Simulation summary

D019 GaFe3 (uniaxially strained by +1% along [0001]) was studied in TASK, where its density of states within about 0.2 eV of the Fermi energy equals 0.650 states/eV per atom, its spin polarization P close to the Fermi level equals -46.23 % and its max. atomic spin moment ms equals 2.616 Bohr magnetons. As measured, unstrained GaFe3 (Fm-3m) has an ordered moment of 2.18 μB (for Fe, 298 K, site D).
Within rVV10, 6R-tantalum(IV) selenide [R3m, #160] is found to have a density of states within about 0.2 eV of the Fermi energy of 0.665 states/eV per atom.
Within AM05, WMo2Ru2 [I4mm] is found to have a density of states within about 0.2 eV of the Fermi energy of 0.991 states/eV per atom.
Sn3PbAg2Ca2 [Cm, #8] (under 0.5 GPa pressure) was studied in HSE06 hybrid DFT, where its density of states within about 0.2 eV of the Fermi energy equals 0.289 states/eV per atom.
Within DFT (PBEsol), MnTiAs [P-62m, #189] (magnetic configuration: parallel) (remark: doubtful: the average over energy may be far from the value at the Fermi level itself, and can even change the other way) is found to have a density of states within about 0.2 eV of the Fermi energy of 0.741 states/eV per atom.
Within rev-vdW-DF2, VH4 [C2/c, #15] (same cell size and shape as SnH4) is found to have a density of states within about 0.2 eV of the Fermi energy of 0.990 states/eV per atom, a spin polarization P close to the Fermi level of 100 % and a max. atomic spin moment ms of 1.048 Bohr magnetons.
Within r2SCAN meta-GGA, RuTa8 [I4/mmm, #139] (biaxially strained by -1.5% in the (100) plane) is found to have a density of states within about 0.2 eV of the Fermi energy of 0.912 states/eV per atom, an E_strain of 7.581 meV atom⁻¹ and an average in-plane normal stress (+ tensile, − compressive) of -4.739 GPa.
Within DFT (PBEsol), Ga3Y [Pm-3m, #221] (same cell size and shape as YPt3) is found to have a density of states within about 0.2 eV of the Fermi energy of 0.361 states/eV per atom and a ⟨vF⟩ of 8.086 10⁵ m/s.
WTa3S6 [R3, #146] (+2.4% strain along [11-20], no Poisson relaxation) was studied in r2SCAN meta-GGA, where its density of states within about 0.2 eV of the Fermi energy equals 0.528 states/eV per atom, its E_strain equals 2.653 meV atom⁻¹ and its σ_uniaxial (tensile > 0) equals 2.226 GPa.
Within HSE06 hybrid DFT, SnGaPt2Mg4 [P-6m2, #187] is found to have a density of states within about 0.2 eV of the Fermi energy of 0.145 states/eV per atom.
NdRu2AsP [I4mm] was studied in r2SCAN meta-GGA, where its density of states within about 0.2 eV of the Fermi energy equals 0.774 states/eV per atom, its spin polarization P close to the Fermi level equals 40.04 % and its max. atomic spin moment ms equals 2.890 Bohr magnetons.
Ni2TiSb [Fm-3m, #225] was studied in vdW-DF-C09, where its density of states within about 0.2 eV of the Fermi energy equals 0.532 states/eV per atom and its ⟨vF⟩ equals 4.019 10⁵ m/s.
Ti3AsO2 [P-3m1, #164] was studied in OFR2, where its density of states within about 0.2 eV of the Fermi energy equals 0.793 states/eV per atom.
Eu2Cs2PAs [P4mm, #99] (same cell size and shape as Cs2Ca2PAs) was studied in DFT (PBEsol), where its density of states within about 0.2 eV of the Fermi energy equals 3.171 states/eV per atom, its spin polarization P close to the Fermi level equals 99.97 % and its max. atomic spin moment ms equals 6.608 Bohr magnetons.
Within r2SCAN-L, Sc5PSe4 [I4/m, #87] (uniaxially strained by +0.8% along [100]) is found to have a density of states within about 0.2 eV of the Fermi energy of 0.508 states/eV per atom.
Zr2Hf2C3O [R-3m, #166] was studied in DFT (PBEsol), where its density of states within about 0.2 eV of the Fermi energy equals 0.299 states/eV per atom, its isotropic shear modulus μ (Hill approximation) equals 158.9 GPa, its VRH Young's modulus equals 387.5 GPa, its elastic stiffness coefficient c11 equals 453.6 GPa, its elastic stiffness coefficient c12 equals 114.8 GPa and its elastic stiffness coefficient c13 equals 133.9 GPa.
SnHf3 [P63/mmc, #194] was studied in DFT (PBEsol), where its density of states within about 0.2 eV of the Fermi energy equals 0.734 states/eV per atom.
Al4PtNiCo2 [Pmm2, #25] was studied in DFT-LDA, where its density of states within about 0.2 eV of the Fermi energy equals 0.674 states/eV per atom, its spin polarization P close to the Fermi level equals -0.70 % and its max. atomic spin moment ms equals 0.142 Bohr magnetons.
Within DFT-LDA, tetragonal rutile vanadium(IV) oxide (uniaxially strained by -2.25% along [110]) is found to have a density of states within about 0.2 eV of the Fermi energy of 0.598 states/eV per atom, a spin polarization P close to the Fermi level of 69.31 % and a max. atomic spin moment ms of 0.974 Bohr magnetons.
FePd3 [I4/mmm] was studied in mBEEF, where its density of states within about 0.2 eV of the Fermi energy equals 0.542 states/eV per atom, its ⟨vF⟩ equals 3.777 10⁵ m/s, its spin polarization P close to the Fermi level equals -40.94 % and its max. atomic spin moment ms equals 3.455 Bohr magnetons. Experimentally, FePd3 (ordered, Pm-3m) has an ordered moment of 3.1 μB (for Fe).
CoIr2MgC [P4/mmm, #123] was studied in DFT (PBEsol), where its density of states within about 0.2 eV of the Fermi energy equals 0.618 states/eV per atom, its spin polarization P close to the Fermi level equals 3.10 %, its isotropic shear modulus μ (Hill approximation) equals 123.3 GPa, its VRH Young's modulus equals 315.6 GPa, its elastic stiffness coefficient c11 equals 519.4 GPa and its elastic stiffness coefficient c12 equals 156.2 GPa.
Within DFT (PBEsol), Ru3CoNi2Pt2 [I4mm, #107] is found to have a density of states within about 0.2 eV of the Fermi energy of 1.259 states/eV per atom, a spin polarization P close to the Fermi level of -11.40 % and a max. atomic spin moment ms of 0.311 Bohr magnetons.
Within r2SCAN meta-GGA, Hf4TiPt3 [Cmmm] (on the lattice of Ta4TiPt3) is found to have a density of states within about 0.2 eV of the Fermi energy of 0.826 states/eV per atom.
Within M06-SX, Mo3Ir [Pm-3n] is found to have a density of states within about 0.2 eV of the Fermi energy of 0.545 states/eV per atom.